DFT results

HSE06 gives Fe at the Ni position in NiMgSi in Pnma (sublattice concentration 1/8) a near-Fermi-level density of states (DOS, window half-width ≈ 0.4 eV) of 0.260 states/eV per atom. MGGAC gives a neutral Ba vacancy (4-fold site) in Ba5Mg4In4 in P-1 (26-atom cell) a near-Fermi-level density of states (DOS, window half-width ≈ 0.4 eV) of 0.721 states/eV per atom. r²SCAN predicts that Cd at the Ru position in ruthenium dinitride in Pnnm (sublattice concentration 1/8) has a near-Fermi-level density of states (DOS, window half-width ≈ 0.4 eV) of 0.344 states/eV per atom. HSE06 predicts that Pb at the Ag position in Ga9Ag2Mg3 in C2/m (sublattice concentration 1/4) has a near-Fermi-level density of states (DOS, window half-width ≈ 0.4 eV) of 0.299 states/eV per atom. HISS predicts that a neutral Sn-on-Ge antisite defect (site 2 of 2) in Sn5Ge2Si3 in Imm2 (periodic cell with 30 atoms) has a near-Fermi-level density of states (DOS, window half-width ≈ 0.4 eV) of 0.033 states/eV per atom. r²SCAN gives As at the Ge position (9-fold site) in Pd2Sc3Ge4 in C2/m (sublattice concentration 1/12) a near-Fermi-level density of states (DOS, window half-width ≈ 0.4 eV) of 0.334 states/eV per atom. HSEsol gives Zn at the Pt position in Pt2Mo5Nb in P-4m2 (sublattice concentration 1/8) a near-Fermi-level density of states (DOS, window half-width ≈ 0.4 eV) of 0.696 states/eV per atom. MS1 predicts that D022 VAl3 in I4/mmm has a near-Fermi-level density of states (DOS, window half-width ≈ 0.4 eV) of 0.254 states/eV per atom. HSE06 gives a neutral missing Fe atom (site 2 of 3) in NiCo3Fe4B4 in Amm2 (periodic cell with 36 atoms) (remark: doubtful: the cells may be in different spin or electronic states, so their differences needn't come from the stated change) a near-Fermi-level density of states (DOS, window half-width ≈ 0.4 eV) of 0.268 states/eV per atom, a spin polarization around the Fermi energy of -12.08 %, a total spin moment m_s of the cell of 44.39 μ_B and a largest local magnetic moment (spin contribution) of 3.048 μ_B. HSE06 predicts that Pb at the Pd position in PdTa in P4/nmm (sublattice concentration 1/16) has a near-Fermi-level density of states (DOS, window half-width ≈ 0.4 eV) of 0.482 states/eV per atom. HSE06 predicts that Sn at the Ge position in iron digermanide in I4/mcm (sublattice concentration 1/16) has a near-Fermi-level density of states (DOS, window half-width ≈ 0.4 eV) of 0.237 states/eV per atom, a spin polarization around the Fermi energy of 26.37 %, a total spin moment m_s of the cell of 16.6 μ_B and a largest local magnetic moment (spin contribution) of 2.605 μ_B. LAK predicts that Ge at the Si position (next to 2 Pd, 2 Si and 4 Ti) in PdTi2ZrSi4 in Pm (12.5% Ge substitution) has a near-Fermi-level density of states (DOS, window half-width ≈ 0.4 eV) of 0.444 states/eV per atom. HSE06 gives a neutral missing Zn atom in Al3ZnCu4 in Pmma (periodic cell with 32 atoms) a near-Fermi-level density of states (DOS, window half-width ≈ 0.4 eV) of 0.172 states/eV per atom. r²SCAN predicts that Sc at the Zr position in V4NbZr in F-43m (sublattice concentration 1/4) has a near-Fermi-level density of states (DOS, window half-width ≈ 0.4 eV) of 1.671 states/eV per atom. HSE06 predicts that a neutral missing Ti atom in Ta2WTi2C5 in R-3m (periodic cell with 40 atoms) has a near-Fermi-level density of states (DOS, window half-width ≈ 0.4 eV) of 0.243 states/eV per atom. PBEsol predicts that a neutral Li interstitial in Ca4Ti4O11 in Pm (38-atom cell) has a near-Fermi-level density of states (DOS, window half-width ≈ 0.4 eV) of 0.285 states/eV per atom, a total spin moment m_s of the cell of 0.000 μ_B and a largest local magnetic moment (spin contribution) of 0.000 μ_B. PBEsol predicts that Co substituting for Ir (next to 6 Gd and 3 In) in GdIrIn in P31m (1 in 9) has a near-Fermi-level density of states (DOS, window half-width ≈ 0.4 eV) of 0.738 states/eV per atom, a spin polarization around the Fermi energy of -1.09 %, a total spin moment m_s of the cell of 63.4 μ_B and a largest local magnetic moment (spin contribution) of 6.998 μ_B. PBEsol gives Ti at the Ta position in IrTa in I41/amd (sublattice concentration 1/18) a near-Fermi-level density of states (DOS, window half-width ≈ 0.4 eV) of 0.594 states/eV per atom. r²SCAN predicts that B at the Al position in B8 aluminum arsenide (sublattice concentration 1/18) has a near-Fermi-level density of states (DOS, window half-width ≈ 0.4 eV) of 0.197 states/eV per atom. r²SCAN predicts that Ge at the As position in Fe4YAs2 in P42/mnm (sublattice concentration 1/8) has a near-Fermi-level density of states (DOS, window half-width ≈ 0.4 eV) of 0.479 states/eV per atom, a spin polarization around the Fermi energy of -50.06 % and a largest local magnetic moment (spin contribution) of 2.852 μ_B. HSE12 predicts that a neutral Al-on-Ag antisite defect (site 1 of 3) in AlGa3Ag4Ba2 in C222 (periodic cell with 30 atoms) has a near-Fermi-level density of states (DOS, window half-width ≈ 0.4 eV) of 0.436 states/eV per atom. r2SCAN-L predicts that a substitutional Lu atom (14-fold site) in A15 chromium (12.5% Lu substitution) has a near-Fermi-level density of states (DOS, window half-width ≈ 0.4 eV) of 1.162 states/eV per atom. AM05 gives Al2ZnNi2 in P-3m1 a near-Fermi-level density of states (DOS, window half-width ≈ 0.4 eV) of 0.430 states/eV per atom. GAM gives Sn substituting for Ge in SrPdCuGe2 in I-4m2 (1 in 10) a near-Fermi-level density of states (DOS, window half-width ≈ 0.4 eV) of 0.450 states/eV per atom.